Calculated properties

Formula  Space group  Case  Method  Remark  Result
hydroxylated monoclinic ZrO2(-111), with 4.5 bridging OH per nm²  -  C atom (bonded to 2 H and 2 C) of intact adsorbed Si(nPr)Cl3, coverage 0.75 per nm²  PBEsol ΔSCF on r2SCAN+rVV10 geometries  its lab check passed, but had no case like this; partly dissociated, with a bond stretched by over 18%; at best metastable, as a reacted form is lower; a bond of the surface opens  core-level C 1s binding energy (from the vacuum level of the adsorbate-free surface, calibrated to one measured line) 289.27 eV
displacement of one H₂O from aqueous [Ir(H₂O)₆]³⁺ by SO₄²⁻ to form [Ir(SO₄)(H₂O)₅]⁺  -  ligand, in any protonation state: sulfate  DLPNO-CCSD(T)/CBS//B3LYP-D4 plus ωB97M-V/SMD solvation with no outer waters  the same calculation in ωB97M-V/SMD missed its lab check; the method's mean absolute error on like measurements is 9.5 log units  log10 of the binding constant at 25 °C 21.5
the reaction Ru(chd)(CO)3* → Ru(chd)(CO)2* + CO* on Ru(10-15)  -  chd: 1,3-cyclohexadiene  harmonic transition-state theory on optB88-vdW//rev-vdW-DF2  the same calculation in rev-vdW-DF2 missed its lab check on barriers; the barrier may be far too high, as the path may not begin at the reactant's lowest pose; it probably has a faster way to split  log10 of the forward rate constant in s⁻¹ (200 °C) 5.6; log10 of the forward rate constant in s⁻¹ (300 °C) 6.7; log10 of the forward rate constant in s⁻¹ (400 °C) 7.4
gaseous silicon dichloride (SiCl2)  -  Cl atom (bonded to Si; one of 2 alike), molecule in isolation  all-electron r2SCAN ΔSCF on r2SCAN+rVV10 geometries  -  core-level Cl 2p3/2 binding-energy shift (relative to Cl bonded to H in gaseous HCl) -1.23 eV
glassy ZnSnO₃  -  reaction Zn-O + NH3 → Zn-NH2 + H-O of one molecule with one Zn-O bond, for one 2.09 Å bond chosen as representative, with 4 O around the Zn under attack and 2 Sn plus 1 Zn around the leaving O, at 95° and 140° to the bond  r2SCAN on r2SCAN+rVV10 geometries  the same calculation in r2SCAN+rVV10 missed its lab check on reaction energies; a learned potential made the glass; other bonds change too; the search is unsure in glasses with a metal  reaction energy (from the free gas and the empty glass, negative if favourable) 1.17 eV
bromellite (BeO)  -  interstitial titanium (Tiᵢ) diffusion, path: the lowest for long-range travel within one plane, charge +2  DFT (r2SCAN)  the supercell may bias an open shell's anisotropy; not checked against measurements  slope of the migration barrier with tensile biaxial strain in the (001) plane 82 meV/%; slope of the migration barrier with tensile strain under uniaxial stress along [100] (minimum over orientations) -20 meV/%; slope of the migration barrier with tensile strain under uniaxial stress along [100] (maximum over orientations) 70 meV/%
α-cristobalite SiO₂(101) surface with 4.9 single silanol groups per nm²  -  band of the Si-O stretch of OH bonded to Si (mixed with the bend of OH bonded to Si; motion of the slab's own bonds; 7 modes per cell) at the reacting site before the step O-SiMe3* + BCl3 → O-BCl2* + SiMe3Cl (earlier: SiMe3(NMe2) binds at O-H and loses NMe2 as HNMe2), 1.6 nm² surface cell  r2SCAN+rVV10  not checked against measurements  infrared intensity (per cell, field normal to the surface) 580 km/mol
cleavage of the Si–N bond of the silicon nitride cluster model Si(OH)₃-NHSiH₃ by H₃PO₄ in aqueous solution  -  associative path, 1 extra explicit water, 1 M etchant  r2SCAN-D4/SMD//B3LYP-D4  this method missed its lab check; ωB97M-V's Si-N barriers are far below those from measured etch rates  Gibbs energy barrier at 25 °C (largest rise from the reactants or any minimum reached first) 28.8 kJ/mol; log10 of the Eyring rate per bond in s⁻¹ (25 °C, 1 mol/L of etchant) 7.7
Al,Cl-codoped t-ZrO₂ (P42/nmc) with 6.25% Al on the cation sublattice and 3.12% Cl on the anion sublattice  -  fully relaxed Zr₃₀Al₂O₆₂Cl₂ supercell, one special quasi-random structure  DFT (r2SCAN)  the same calculation in r2SCAN+rVV10 missed its lab check  energy relative to the polar Pca21 phase 5.2 meV per formula unit
CH₃CH₂OH* on hfac-precovered Rh(111) (1.3 hfac/nm²)  -  1.57 nm² cell, hfac: hexafluoroacetylacetonate  RPBE//rev-vdW-DF2  the same calculation in rev-vdW-DF2 missed its lab check on clean surfaces; the clean surface's cell may differ in width  change in adsorption energy from the clean surface (positive if weaker) -0.23 eV
the reaction HI* → H* + I* on Mo(110) precovered with 12.5 CO per nm²  -  1.12 nm² cell  optB88-vdW//rev-vdW-DF2  the same calculation in rev-vdW-DF2 missed its lab check on clean surfaces' barriers; the saddle is mainly another motion than the bond's breaking  activation barrier from the adsorbed reactant 0.92 eV; reverse activation barrier from the separately adsorbed products 1.75 eV; energy of the transition state relative to the gas-phase reactant 0.71 eV
gaseous BMe2(SiMe3)  -  name: dimethyl(trimethylsilyl)borane  binary-encounter-Bethe (BEB) theory on Hartree-Fock orbitals with an ωB97M-V threshold  not checked against measurements  electron-impact ionization rate coefficient (Maxwellian electrons, kT = 2 eV) 4.6e-16 m³/s; electron-impact ionization rate coefficient (Maxwellian electrons, kT = 3 eV) 3.7e-15 m³/s; electron-impact ionization rate coefficient (Maxwellian electrons, kT = 5 eV) 2.5e-14 m³/s; electron-impact ionization rate coefficient (Maxwellian electrons, kT = 10 eV) 1.4e-13 m³/s
amorphous In-Ga oxide (In:Ga = 1:5)  -  O atom (bonded to 2 In and 1 Ga; 3.49 Å from the defect) at interstitial H (charge -1; as a hydroxyl; nearest metals Ga at 2.4 Å, In at 2.6 Å, Ga at 2.7 Å, Ga at 2.9 Å and Ga at 2.9 Å)  HSE06 on r2SCAN geometries  such values missed their lab check; a learned potential made the glass; metals trap two of the electrons, and in HSE06 such forms are almost never as stable as charge +1  quadrupole coupling C_Q of ¹⁷O 3.74 MHz
bixbyite In₂O₃  Ia-3, #206  ruthenium atom occupying an indium lattice site (Ru(In)), at the In site with 6 O neighbors (average distance 2.18 Å), spin moment 3 μB in the +2 charge state and 2 μB in the +1 charge state  HISS + one-dimensional multiphonon theory with HSE06 coupling  the host also self-traps holes; the repulsion is overstated; such values missed their lab check badly, and real capture can be far faster  direct multiphonon capture cross-section at 300 K (hole capture at charge +1) 9.1e-23 cm²
one O₂ molecule on unsupported graphene with a divacancy whose 4 dangling-bond sites are occupied by N in place of C  -  at the maximum of the minimum-energy path through the sheet  r2SCAN+rVV10  the gas bonds to the opening on its way, and may stay there; the molecule splits and forms again on the way; the molecule can also react with the sheet  harmonic wavenumber of the guest with the sheet held still (highest mode) 753 cm-1; harmonic wavenumber of the guest with the sheet held still (2nd highest mode) 408 cm-1; harmonic wavenumber of the guest with the sheet held still (3rd highest mode) 348 cm-1; harmonic wavenumber of the guest with the sheet held still (4th highest mode) 311 cm-1; real wavenumber along the path with the sheet held still 597 cm-1
the reaction HfI4* + SiCl3* → HfI3* + SiCl3I* on Si-terminated HfSi(210) (axes b < c < a)  -  -  rev-vdW-DF2  this method missed its lab check; close to its periodic image, so may depend on the cell's size; the barrier may be too low, as DFT didn't follow the whole path; a much lower path may exist  activation barrier from the separately adsorbed reactants 1.69 eV
the reaction Si2Cl6* → SiCl2SiCl3* + Cl* on Si-terminated NiSi2(111) precovered with 15.6 Ni per nm²  -  1.15 nm² cell  optB88-vdW//rev-vdW-DF2  the same calculation in rev-vdW-DF2 missed its lab check on clean surfaces' barriers; the saddle is mainly another motion than the bond's breaking; it binds differently on the clean surface  energy of the transition state less that on the clean surface, both relative to the gas -0.88 eV
monolayer PbTe in the SnS structure  -  polar input structure, geometry optimized  HSE06 on r2SCAN+rVV10 geometries  not checked against measurements; it has no polar well  calculated band gap 1.68 eV
(01-12) surface of α-AlF₃ at its pentacoordinate site  -  ligand transfer F* + In(CH3)3 → CH3* + InF(CH3)2, which hands CH3 to a top Al atom (originally bonded to 5 F), 1.92 nm² supercell  r2SCAN+rVV10  -  zero-point correction to the activation barrier (from the adsorbed state) -0.03 eV; zero-point correction to the transition-state energy (relative to the separated reactants) 0.02 eV; zero-point correction to the adsorption energy before reaction 0.05 eV; zero-point correction to the reaction energy (from the separated reactants to the separated products) -0.01 eV
amorphous InGaO_x (In/Ga = 1/2)  -  O atom (bonded to 2 In and 1 Ga; 2.57 Å from the defect) at interstitial H (charge +1; as a hydroxyl; nearest metals Ga at 2.3 Å, Ga at 2.7 Å, In at 2.7 Å, Ga at 2.8 Å and Ga at 2.9 Å)  LAK on r2SCAN geometries  such values missed their lab check; a learned potential made the glass; includes a lasting rearrangement of the glass  quadrupole coupling C_Q of ¹⁷O 4.95 MHz
gaseous In(dmae)  -  name: (2-dimethylaminoethoxo)indium  binary-encounter-Bethe (BEB) theory on G0W0 levels//ωB97X-D3(BJ)  not checked against measurements  total electron-impact ionization cross section at 8 eV 0.0261 Å²; total electron-impact ionization cross section at 10 eV 0.691 Å²; total electron-impact ionization cross section at 12 eV 1.73 Å²; total electron-impact ionization cross section at 15 eV 3.63 Å²; total electron-impact ionization cross section at 20 eV 7.69 Å²; total electron-impact ionization cross section at 30 eV 13.8 Å²
Ti5Si3  P63/mcm  Zr on Si's site  DFT (r2SCAN)  -  magnetic moment of Zr 0.04 μB; relaxation volume 10.9 Å³; shortest Zr-Ti distance 2.66 Å; shortest Zr-Si distance 2.86 Å
CHCCHCHCHO/Pt(111) adsorption system  -  -  optB88-vdW//rev-vdW-DF2  the same calculation in rev-vdW-DF2 missed its lab check  adsorption energy (negative if bound) -3.04 eV; formation energy (against CH4(g), H2O(g) and H2(g)) 5.90 eV
hafnon (HfSiO₄)  -  defect pair of a silicon-on-hafnium antisite defect and a boron atom occupying a silicon lattice site (Si(Hf)–B(Si)), lowest-energy configuration for each charge state  DD-r2SCAN  the pair may not be bound; its two charges lie on unlike sites or axes; not checked against measurements  transition level above valence band (-2/-3) 7.34 eV; pressure coefficient of the transition level's height above the valence band (-2/-3) 53 meV/GPa; pressure coefficient of the transition level's depth below the conduction band (-2/-3) -29 meV/GPa
VN  Fm-3m  cleavage on the (110) plane, cut between atomic planes 1.45 Å apart, with V and N outermost on both sides  DFT (r2SCAN)  not checked against measurements; in r2SCAN the structure is unstable, or nearly so, even before it's strained; r2SCAN probably overstates the clean faces' magnetism  peak traction (in rigid separation) 41.9 GPa; opening at the peak traction 0.49 Å
Ti₃SiC₂  P6₃/mmc, #194  vacancy-mediated tin diffusion, replacing silicon, with a silicon-site vacancy as its partner  RPBE on r2SCAN geometries  the same calculation in r2SCAN missed its lab check; diffusion in real samples may be far faster  activation energy of diffusion with equilibrium vacancies (against bulk Si) 2.76 eV
P_Si with additional H near the interface of HfO₂/SiO₂ on strained Si₀.₇₅Ge₀.₂₅(001) (strained to Si)  -  2.1 Å into the Si₀.₇₅Ge₀.₂₅ from interface 1, its upper (001) face against SiO₂  hybrid DFT (HSE06)  one site in one model; includes a wider rearrangement of the stack; its depth differs with its charge; not checked against measurements  binding energy (positive if bound) relative to a free H atom (charge +1 before and after) 1.68 eV
diamond-cubic Ge  -  defect pair of substitutional nitrogen and substitutional carbon (N(Ge)–C(Ge)), at the measured lattice, charge -2, spin 1/2, about C1 symmetry, nucleus: Ge with 4 Ge at 2.45 to 2.54 Å, 5.61 Å from the atom with the most spin  hybrid DFT (HSE06)  probably depends on the cell's size; rough, as it's sensitive to the k-mesh; the isotropic part lacks core polarization  isotropic ⁷³Ge hyperfine coupling a -26.2 MHz; axial ⁷³Ge hyperfine coupling b (A∥ = a + 2b) -3.55 MHz
shorted FeCAP made of (001)-oriented Pca21 Hf₀.₅Zr₀.₅O₂ and W(110) electrodes  -  8 cation planes thick, ordered alloy, bcc W strained to fit the film, single domain, polarization counted from cubic fluorite, with Ga in place of all the outermost cations and 1/2 O removed for each outermost cation at its top interface, polarized toward the top interface, planes counted from the interface that the polarization points away from  r2SCAN+rVV10  not checked against measurements; an interface reacted  density of states at the Fermi level in cation plane 1 0.11 per eV per cation; density of states at the Fermi level in cation plane 2 0.0056 per eV per cation; density of states at the Fermi level in cation plane 3 0.00032 per eV per cation; density of states at the Fermi level in cation plane 4 2.7e-05 per eV per cation; density of states at the Fermi level in cation plane 5 6.2e-05 per eV per cation; density of states at the Fermi level in cation plane 6 0.00082 per eV per cation
tetragonal SrTiO3  I4/mcm  Rh on Ti's site, net spin 3 μB at charge +2 and 2 μB at charge +1  HISS  depends on the cell's size; the host itself traps this carrier about as well; may include a distortion of the host itself; this method missed its lab check  transition level above valence band (+2/+1) 0.56 eV; transition level below conduction band (+2/+1) 3.50 eV
solution-phase Si-Si bond oxidation of Si(SiH₃)F₂-SiH₃ (Si cluster model, oxidizer: H₂O₂, solvent: water)  -  2 additional explicit water molecules, 1 M etchant, stepwise oxidation  PBE0-D3(BJ)/SMD//B3LYP-D4  this method missed its lab check  Gibbs energy of the reactant complex relative to the separated reactants (25 °C) 22.3 kJ/mol; Gibbs energy of the intermediate relative to the separated reactants (adduct, 25 °C) 42.6 kJ/mol; Gibbs energy of the second transition state relative to the separated reactants (Si-O forms, Si-Si breaks, O-O breaks and 2 H transfers, 25 °C) 61.3 kJ/mol; Gibbs energy of the product complex relative to the separated reactants (25 °C) -500.3 kJ/mol
a-In–Ga–Zn–O with cation ratio In:Ga:Zn = 5:1:3  -  Zn atom (bonded to 5 O; 3.35 Å from the defect) at interstitial H (charge -1; as H on metal; nearest metals Zn at 1.7 Å, In at 1.9 Å, Zn at 2.5 Å, Ga at 2.9 Å and In at 3.2 Å)  LAK on r2SCAN geometries  such values missed their lab check; a learned potential made the glass; usually not the lowest form at this charge  quadrupole coupling C_Q of ⁶⁷Zn 15.9 MHz